1. K2NaAlSb2 (Ibam): r2SCAN+rVV10 elastic constant C11 37.9 GPa, elastic constant C12 15.8 GPa, elastic constant C13 10.0 GPa, elastic constant C22 37.1 GPa, elastic constant C23 14.8 GPa, elastic constant C33 45.0 GPa
2. double perovskite BYNO: r2SCAN meta-GGA elastic constant C11 294 GPa, elastic constant C12 75.5 GPa, elastic constant C44 71.7 GPa